Calculated properties

| compound | system | functional | remark | ETS − EIS without zero-point energy [eV] |
|---|---|---|---|---|
| inward O diffusion at Rh(100) | 1.7 O/nm², most stable site at depth ≤ 2.15 Å → most stable site at 2.15–4.3 Å depth | r²SCAN+rVV10 on rescaled rev-vdW-DF2 geometries | not checked against measurements; the saddle leads to a state with a displaced host atom; not the effective barrier, as the route passes a lower minimum that would trap the atom | 2.36 |
| outward diffusion of C at the Si-terminated C49-TiSi2(021) surface | axes a < c < b, 1.2 C atoms/nm², from its most stable site 2.37 to 4.73 Å deep to that up to 2.37 Å deep | BEEF-vdW on rescaled rev-vdW-DF2 geometries | not checked against measurements; the real surface would probably be partly covered by its own adatoms; a lower route may have been missed; not the effective barrier, as the route passes a lower minimum that would trap the atom | 1.77 |
| outward transport of sulfur atoms at the ZrSi2 (021) facet terminated by silicon | axes c < a < b, 1.6 S atoms/nm², from its most stable site 2.58 to 5.16 Å deep to that up to 2.58 Å deep | r²SCAN+rVV10 on rescaled rev-vdW-DF2 geometries | not checked against measurements; metastable, as a structure with a displaced host atom lies over 1 eV lower; a lower route may have been missed; the saddle leads to a state with a displaced host atom; not the effective barrier, as the route passes a lower minimum that would trap the atom | 0.14 |
| oxygen ingress at the Al/Ir-terminated (110) face of IrAl | weakest-bound O_ads of 5 per cell (9.8 atoms nm⁻²), starting in the first 2.15 Å below the surface and ending 2.15–4.3 Å below it, both at minimum-energy sites, coadsorbates staying on the surface | RPBE on rescaled rev-vdW-DF2 geometries | not checked against measurements; the saddle leads to a state with a displaced host atom; not the effective barrier, as the route passes a lower minimum that would trap the atom | 2.37 |
| upward diffusion of subsurface phosphorus at the Si/Ti-terminated (210) facet of TiSi | axes b < c < a, 1.0 P atoms/nm², from its most stable site 2.15 to 4.3 Å deep to that up to 2.15 Å deep | RPBE on rescaled rev-vdW-DF2 geometries | not checked against measurements; metastable, as a structure with a displaced host atom lies over 1 eV lower; the saddle leads to a state with a displaced host atom; not the effective barrier, as the route passes a lower minimum that would trap the atom | 0.77 |
| outward O migration at the Si-terminated MoSi2(10-11) surface (hexagonal phase) | 1.4 O atoms/nm², from the lowest-energy site at a depth of 2.15–4.3 Å to the lowest-energy site within 2.15 Å below the surface | r²SCAN+rVV10 on rescaled rev-vdW-DF2 geometries | not checked against measurements; not the effective barrier, as the route passes a lower minimum that would trap the atom | 0.37 |
| out-diffusion of O at the ε-TaN(10-11) surface terminated by N | surface coverage of 4.8 O atoms per nm², 4 per supercell, most weakly adsorbed atom going from its most favorable site no deeper than 2.15 Å to its most favorable surface site, the rest left on the surface | RPBE on rescaled rev-vdW-DF2 geometries | not checked against measurements; metastable, as a structure with another adatom moved lies lower; the saddle leads to a state with a displaced host atom; the saddle leads to a state with another adatom moved; not the effective barrier, as the route passes a lower minimum that would trap the atom | 1.15 |
| near-surface O out-diffusion in Cu(100) | O overlayer of areal density 5.1 nm⁻² (3 atoms per cell), most weakly held atom rising from its optimal site 2.15 to 4.3 Å beneath the surface to its optimal site no more than 2.15 Å beneath it, remainder left adsorbed | r²SCAN+rVV10 on rescaled rev-vdW-DF2 geometries | not checked against measurements; not the effective barrier, as the route passes a lower minimum that would trap the atom | 0.35 |
| near-surface O out-diffusion in W(110) | surface coverage of 10.5 O atoms per nm², 6 per supercell, most weakly adsorbed atom going from its most favorable site no deeper than 2.15 Å to its most favorable surface site, the rest left on the surface | rev-vdW-DF2 | not checked against measurements; the saddle leads to a state with another adatom moved; not the effective barrier, as the route passes a lower minimum that would trap the atom | 0.05 |
| outward diffusion of O at the Si-terminated tetragonal WSi2(112) surface | the most weakly bound atom of an adsorbed layer of 4.8 O atoms/nm² (4 per cell), with the others left on the surface, from its most stable site up to 2.15 Å deep to that on the surface | RPBE on rescaled rev-vdW-DF2 geometries | not checked against measurements; a lower route may have been missed; the saddle leads to a state with another adatom moved; not the effective barrier, as the route passes a lower minimum that would trap the atom | 0.28 |
| inward Si diffusion at Pd(111) | Si coverage 1.7 nm⁻², inward, lowest-energy surface site → lowest-energy site at 2.15–4.3 Å depth | rev-vdW-DF2 | not checked against measurements; the saddle leads to a state with a displaced host atom; not the effective barrier, as the route passes a lower minimum that would trap the atom | 1.08 |
| outward diffusion of O at the Si-terminated NiSi2(111) surface | the most weakly bound atom of an adsorbed layer of 5.9 O atoms/nm² (3 per cell), with the others left on the surface, from its most stable site up to 2.58 Å deep to that on the surface | BEEF-vdW on rescaled rev-vdW-DF2 geometries | not checked against measurements; the layer reconstructs the surface, and other reconstructions may be lower; a whole plane shifted sideways, so it may depend on the slab's size; the saddle leads to a state with a displaced host atom; not the effective barrier, as the route passes a lower minimum that would trap the atom | 0.13 |
| outward diffusion of P at the Ni-terminated δ-Ni2Si(100) surface | lattice setting b < a < c, 1.9 × 10¹⁴ P atoms/cm², initial state the most stable site at depth ≤ 2.15 Å, final state the most stable surface site | rev-vdW-DF2 | not checked against measurements; a host atom moved far off its site; the highest saddle may be that of a move along the surface; the saddle leads to a state with a displaced host atom; not the effective barrier, as the route passes a lower minimum that would trap the atom | 0.48 |
| inward diffusion of P at the Si-terminated NbSi2(10-12) surface | 1.0 P atoms/nm², from its most stable site up to 2.15 Å deep to that 2.15 to 4.3 Å deep | rev-vdW-DF2 | not checked against measurements; a host atom moved far off its site; metastable, as a structure with a displaced host atom lies over 1 eV lower; the saddle leads to a state with a displaced host atom; not the effective barrier, as the route passes a lower minimum that would trap the atom | 0.28 |
| inward H diffusion at Ru(0001) | weakest-bound H_ads of 9 per cell (15.7 atoms nm⁻²), starting in the first 2.15 Å below the surface and ending 2.15–4.3 Å below it, both at minimum-energy sites, coadsorbates staying on the surface | BEEF-vdW on rescaled rev-vdW-DF2 geometries | not checked against measurements; not the effective barrier, as the route passes a lower minimum that would trap the atom | 0.62 |
| outward diffusion of H at the Ni/Si-terminated NiSi(010) surface | axes b < a < c, the most weakly bound atom of an adsorbed layer of 10.4 H atoms/nm² (6 per cell), with the others left on the surface, from its most stable site 2.15 to 4.3 Å deep to that up to 2.15 Å deep | r²SCAN+rVV10 on rescaled rev-vdW-DF2 geometries | not checked against measurements; not the effective barrier, as the route passes a lower minimum that would trap the atom | 0.20 |